Simulation summary

compound	symmetry	case	theory	remark	result
monoclinic HfO2	P21/c	Nb on Hf's site next to interstitial H, in its lowest form at each charge	HSE06 hybrid DFT	not checked against measurements	ΔEf (q = 0) at a hydrostatic volume change ΔV/V0 = -1.5% -36 meV; ΔEf (q = 0) at a hydrostatic volume change ΔV/V0 = +1.5% 41 meV; formation enthalpy change of the defect in charge state 0 with -2% equibiaxial strain in the (001) plane 68 meV; formation enthalpy change of the defect in charge state 0 with +2% equibiaxial strain in the (001) plane -48 meV; formation energy relative to the unstrained crystal at -1% strain under [100] uniaxial stress, defect charge 0 -7 meV; formation energy relative to the unstrained crystal at +1% strain under [100] uniaxial stress, defect charge 0 6 meV
an adatom of Zn on free-standing monolayer 2H-WSe2	-	-	HSE06 hybrid DFT	not checked against measurements	binding energy of the free neutral atom to the sheet (positive if bound) 0.03 eV
amorphous ternary oxide containing indium and gallium in a mole ratio of 1 to 5	-	H atom (neighbours Ga at 1.51 Å (which has 3 O), In at 2.17 Å (6 O); nearest O at 2.13 and 2.40 Å) at an O vacancy with one H 3.3 Å away (charge 0; as H on metal; the missing O was bonded to 3 Ga; the metals nearest to the vacant site are Ga at 1.4 Å, Ga at 1.8 Å, Ga at 2.2 Å, Ga at 3.2 Å and Ga at 3.6 Å)	LAK on r2SCAN geometries	not checked against measurements; a learned potential made the glass; this form is never the stable one in HSE06	one-third of the trace of the ¹H hyperfine tensor 6.3 MHz; ¹H hyperfine coupling tensor principal component (smallest in magnitude) 4.9 MHz; A_mid(¹H) (hyperfine principal value of intermediate magnitude) 5.6 MHz; ¹H hyperfine interaction along the principal axis of strongest coupling 8.5 MHz
amorphous In-Ga-Zn-O (In:Ga:Zn = 3:2:1)	-	In atom (bonded to 5 O; 3.42 Å from the defect) at interstitial H (charge +1; as a hydroxyl; nearest metals Ga at 2.4 Å, Zn at 2.7 Å, In at 2.7 Å, Ga at 2.8 Å and In at 3.2 Å)	HSE06 on r2SCAN geometries	such values missed their lab check, which had only other elements; a learned potential made the glass	¹¹⁵In quadrupolar coupling constant C_Q -315 MHz
low-density a-InGaZnO4 model with ρ = 5.24 g·cm⁻³	-	O atom (bonded to 2 In, 1 Ga and 1 Zn; 3.38 Å from the defect) at an O vacancy (charge +2; the missing O was bonded to 1 In, 1 Ga and 1 Zn; nearest metals Ga at 2.4 Å, In at 2.5 Å, Zn at 2.6 Å, Ga at 2.8 Å and Zn at 3.3 Å)	HSE06 on r2SCAN geometries	such values missed their lab check; a learned potential made the glass	electric quadrupole coupling constant C_Q of the O-17 nucleus -2.25 MHz
O-vacancy defect with NH added, near the a-Al2O3/a-SiO2 heterointerface	-	depth in a-Al2O3 = 1.2 Å, relative to interface 1	r2SCAN meta-GGA	one site in one model; a nearby site is lower; a lower state of another sort isn't counted; includes a wider rearrangement of the stack; a lower structure may be missing; not checked against measurements	BE vs. free NH radical (mid-gap EF in a-Al2O3, positive = bound) 5.69 eV
amorphous ternary oxide containing indium and gallium in a mole ratio of 2 to 1	-	O atom (bonded to 3 In; 3.09 Å from the defect) at an O vacancy (charge +2; the missing O was bonded to 1 In and 2 Ga; nearest metals Ga at 2.6 Å, In at 2.7 Å, In at 2.9 Å, Ga at 2.9 Å and Ga at 3.5 Å)	r2SCAN meta-GGA	such values missed their lab check; a learned potential made the glass; includes a lasting rearrangement of the glass	electric quadrupole coupling constant C_Q of the O-17 nucleus 5.06 MHz; EFG asymmetry parameter η 0.42
the reaction Zr(CH3O)(MeCp)2* → Zr(CH3O)(MeCp)* + (MeCp)* on Al-terminated D023-ZrAl3(110)	-	-	rev-vdW-DF2	this method missed its lab check; the barrier may be far too high, as the path may not begin at the reactant's lowest pose; no saddle was found on the path	energy of the highest point on the proposed path relative to the adsorbed reactant 0.59 eV
monoclinic Al7BN8	Cm, #8	bromine-on-nitrogen substitution (BrN), ordered alloy, substitution at a 2a site surrounded by 1 boron and 3 aluminum atoms, on average 1.83 Å away	DD-RSH-CAM	this charge state isn't settled	closest bromine–aluminum distance, charge state +2 2.31 Å; Br displacement from the ideal lattice site, charge state +2 0.15 Å; closest bromine–aluminum distance, charge state 0 2.31 Å; Br displacement from the ideal lattice site, charge state 0 0.06 Å; closest bromine–boron distance, charge state -2 1.88 Å; Br displacement from the ideal lattice site, charge state -2 1.78 Å
Ta on W's site in free-standing monolayer WS2 (2H) under 2% biaxial compression	-	-	rev-vdW-DF2	depends on the cell's size; a carrier spreads over the cell; not checked against measurements	formation energy in the neutral charge state with bulk bcc Ta and bcc W as references -0.28 eV
amorphous In-Zn oxide (In:Zn = 1:3)	-	12 O atoms (those within 4 Å of the defect) at an O vacancy holding one H (charge +1; as H on metal; the missing O was bonded to 4 Zn; nearest metals Zn at 1.9 Å, Zn at 2.0 Å, Zn at 2.1 Å, Zn at 2.7 Å and Zn at 3.4 Å)	r2SCAN meta-GGA	not checked against measurements; a learned potential made the glass; without the cell's charged background, about 0.2 eV higher per unit of positive charge	mean O 1s binding energy shift in the initial-state approximation, relative to the same atoms without the defect 0.21 eV
Ge(111):H with one H on every top-layer Ge atom, plus 1.6 adsorbed H per nm²	-	removal of one surface atom as GeH4(g), 1.25 nm² supercell	rev-vdW-DF2//r2SCAN+rVV10	not checked against measurements; a rebuilt layer, which a real surface needn't reach; an upper bound	removal energy at the easiest site found, with any ligands taken from the surface 1.87 eV
sapphire (Al2O3)	-	defect pair of an yttrium-on-aluminum substitution and a zirconium-on-aluminum substitution (YAl–ZrAl), charge 0, spin 1/2, about C3 symmetry, nucleus: Y with 6 O at 2.08 to 2.28 Å, part of the defect, 2.86 Å from the atom with the most spin	r2SCAN on HSE06 geometries	-	spin-up minus spin-down electron count in the atom's Voronoi cell 0.117 electrons
reaction Rh(acac)(cod)* → Rh(cyclo[CH2CH2CHCHCH2CHCHCH])(acac)* + H* on Rh(111) precovered with 11.4 Al per nm²	-	1.57 nm² cell, acac: acetylacetonate, cod: 1,5-cyclooctadiene	optB88-vdW//rev-vdW-DF2	the same calculation in rev-vdW-DF2 missed its lab check on clean surfaces' barriers; the layer has a lower arrangement that the search missed; the search may have missed a lower arrangement of the layer	transition-state energy referenced to the vapor-phase reactant -2.99 eV
the reaction Hf(MeCp)2(NH)* → Hf(MeCp)2* + NH* on Hf/N-terminated HfN(100)	-	-	harmonic transition-state theory on optB88-vdW//rev-vdW-DF2	the same calculation in rev-vdW-DF2 missed its lab check on barriers; an adsorbate's ring lies on the surface, and has nearly left its metal; the barrier may be far too high, as the path may not begin at the reactant's lowest pose	log10(k1/s⁻¹), forward step, T = 200 °C -11.0; log10(k1/s⁻¹), forward step, T = 300 °C -6.8; log10(k1/s⁻¹), forward step, T = 400 °C -3.8
AlN(0001) with 0.75 F per top-layer Al atom	-	surface Al atom (bonded to 3 N, and to O of the adsorbate; 1.9 Å below the adsorbate-free surface's top heavy atom; one of 2 alike) beside intact adsorbed acetic acid, surface concentration Γ = 1.00 nm⁻²	PBEsol ΔSCF on r2SCAN+rVV10 geometries	its lab check passed, but had no case like this; the slab has an unscreened polarization field; the slab's own field lowers the top's lines by roughly 0.55 eV against the substrate's; a bond of the surface opens	aluminum 2p3/2 core-electron binding energy shift (ΔCEBE) from the same level in the substrate 0.40 eV
TiI4* + SiI3* → TiI3* + SiI4* on the Si-terminated TiSi(210) surface, Miller indices referred to axes b < c < a	-	-	RPBE//rev-vdW-DF2	an adsorbate has partly split; further bonds break past the saddle	Ea relative to separately adsorbed reactants 0.71 eV
Si(100)-(2×1) with 0.5 ML OH and 0.5 ML H (one of each on every dimer, OH all on one side of the row)	-	gain peak (mostly the twist of CH2 bonded to C and N) in the infrared difference spectrum (after less before, reacting groups only, field normal to the surface, 20 cm-1 line width) of the step O-H* + Hf(NEtMe)4 → O-Hf(NEtMe)3* + HNEtMe, 1.2 nm² surface cell	r2SCAN+rVV10	not checked against measurements; the product may have lower forms	IR intensity increase ΔI per cell, as one line of the same peak height 6.7 km/mol
α-quartz SiO2	-	defect pair of a zirconium-on-silicon substitution and an interstitial potassium atom (Zr_{Si}–K_{i}), lowest-energy configuration for each charge state	HSE06 hybrid DFT	depends on the cell's size; not checked against measurements	lowest principal elastic dipole moment at charge +1 and EF = Ev (positive sign: defect expands the lattice) 3.9 eV; intermediate principal value of the elastic dipole tensor (positive = expansive) for charge state +1, Fermi level at the VBM 9.4 eV; highest elastic dipole principal value for the defect with charge +1, Fermi level at the top of the valence band (expansion positive) 17.2 eV
missing As atom near the Al2O3/In0.5Ga0.5As(001) interface, As-terminated on the In0.5Ga0.5As side	-	depth 3.8 Å into In0.5Ga0.5As from interface 1 (top As-terminated In0.5Ga0.5As(001)/Al2O3 interface), bonded to 2 Ga and 2 In	HSE06 hybrid DFT	one site in one model; a metastable level; the defect moves or rebonds away from this site; includes a wider rearrangement of the stack; not converged with the cell's size; this method missed its lab check	trap energy ET − EV for the -2/-3 transition, with respect to the In0.5Ga0.5As valence band 0.31 eV; depth of the (-2/-3) level below the In0.5Ga0.5As conduction band minimum 0.21 eV; (-2/-3) charge transition level above the VBM of amorphous Al2O3 4.38 eV; trap depth below the conduction band of amorphous Al2O3, -2/-3 transition 1.06 eV
tetragonal (P42/nmc) ZrO2 with Al on 3.12% of the cation sites and H on 1.56% of the anion sites	-	stress-free, one quasi-random Zr31AlO63H cell	r2SCAN+rVV10	-	effective coordination number of Al 4.0; average length of bonds to Al 1.829 Å; effective coordination number of Zr 6.7; average length of bonds to Zr 2.151 Å; effective coordination number of O 3.2; average length of bonds to O 2.136 Å
formation of neutral [Pt(CH2N5)(OH)(H2O)2] and H⁺ from the [Pt(CH3N5)(OH)(H2O)2]⁺ cation in water	-	ligand, in any protonation state: 5-aminotetrazolate	ωB97M-V/C-PCM//B3LYP-D4 with no outer waters and a literature proton hydration energy	the same calculation in ωB97M-V/SMD missed its lab check	−log₁₀ Ka (T = 25 °C) 1.1
orthorhombic RhSi	Pnma, #62	vacancy-mediated migration of iridium, substitutional on the Rh site, paired with a Rh vacancy, b < a < c setting, chemical potentials limited by the elemental phases or spontaneous vacancy formation, competing compounds neglected	RPBE on r2SCAN geometries	the same calculation in r2SCAN missed its lab check; diffusion in real samples may be far faster	diffusion activation energy at the equilibrium vacancy concentration under Rh-rich conditions 5.34 eV; diffusion activation energy at the equilibrium vacancy concentration under Si-rich conditions 3.76 eV
Mo₁ on 3% biaxially strained (tensile) graphene	-	-	transition-state theory on PBEsol	the same calculation in r2SCAN+rVV10 missed its lab check on barriers; assumes that the spin changes freely along the path; functionals disagree on its spin; the prefactor is assumed, and may be tenfold off	per-path rate constant for hopping in the lowest-barrier direction at 25 °C 110 s⁻¹; per-path rate constant for hopping in the lowest-barrier direction at 100 °C 19000 s⁻¹; per-path rate constant for hopping in the lowest-barrier direction at 250 °C 8e+06 s⁻¹; per-path rate constant for hopping in the lowest-barrier direction at 400 °C 2.4e+08 s⁻¹
one additional C atom incorporated in an amorphous Ir45Ta55 matrix	-	average over simulation cells, zero-point energy not included	RPBE on rescaled r2SCAN geometries	not checked against measurements; for H in metallic glasses such barriers are mostly above the measured ones; a learned potential made the glass	activation energy of permeation per atom, from diamond 1.26 eV; activation energy for diffusion 2.62 eV
cubic MgZn7Se8	F-43m, #216	tin-on-magnesium substitution (SnMg), chemically ordered alloy	HSE06 hybrid DFT	a further charge may be stable	q_max (stable charge states) 2 e; lowest stable charge state 0.00 e
amorphous Ta39Al14N47 with one Ta atom replaced by Ga	-	arithmetic mean over sites	PBEsol on r2SCAN geometries	not checked against measurements; a learned potential made the glass	site-substitution energy against elemental bulk Ga and Ta 2.31 eV
second intermediate in Ta–O bond cleavage of TaO(OH)2-OTaO(OH)2 (Ta2O5 cluster model) by HF in water	-	4 further explicit waters, etchant at 1 mol/L, a path on which the metal first binds the new group; at this point: with the bond whole and a new group other than water on the metal	ωB97M-V/SMD//B3LYP-D4	-	Wiberg bond index (WBI) for the Ta-O bond to the departing group 0.41; net atomic charge of the tantalum centre from intrinsic atomic orbitals 2.04 e; charge of the departing O atom in the intrinsic atomic orbital basis -0.81 e; Ta–F Wiberg index for the newly created bond 0.59
an O vacancy with added H and F near the interface of monoclinic HfO2(001) on amorphous SiO2	-	0.2 Å into the monoclinic HfO2 from interface 1	r2SCAN meta-GGA	one site in one model; a metastable level in HSE06; the same calculation in HSE06 missed its lab check	(+1/0) charge transition level above the VBM of monoclinic HfO2 0.85 eV
GaN with dual cation substitution by Li (8.33%) and P (8.33%) in the layered-hexagonal (h-BN-type) phase, layers held planar	-	0 GPa, Ga40Li4P4N48 quasirandom supercell, single configuration	HSE06 on r2SCAN+rVV10 geometries	not checked against measurements	VBM position with the wurtzite VBM as zero, anion-aligned 0.02 eV; CBM offset from the wurtzite phase with alignment at the anions 0.23 eV
transition state of the gas-phase ligand exchange Ni(dmap)2 + SiH(CH3)3 → NiH(dmap) + Si(CH3)3(OCH(CH2N(CH3)2)(CH3))	-	triplet path; dmap: 1-dimethylamino-2-propoxide	ωB97X-D3(BJ)	-	imaginary frequency magnitude 100 cm⁻¹; r_Ni–Si (extra reactant–reactant bond) 2.84 Å; Ni-Si MBO (additional reactant–reactant bond) 0.21; Hirshfeld fragment charge (first reactant) 0.10 e; net unpaired spin population on the atoms from the first reactant 1.92
single iridium adatom supported on monolayer HfS2 in the 1T phase	-	-	transition-state theory on rev-vdW-DF2	the same calculation in r2SCAN+rVV10 missed its lab check on barriers; the prefactor is assumed, and may be tenfold off	per-path rate constant for hopping in the lowest-barrier direction at 25 °C 82000 s⁻¹; per-path rate constant for hopping in the lowest-barrier direction at 100 °C 4e+06 s⁻¹; per-path rate constant for hopping in the lowest-barrier direction at 250 °C 3.5e+08 s⁻¹; per-path rate constant for hopping in the lowest-barrier direction at 400 °C 4.6e+09 s⁻¹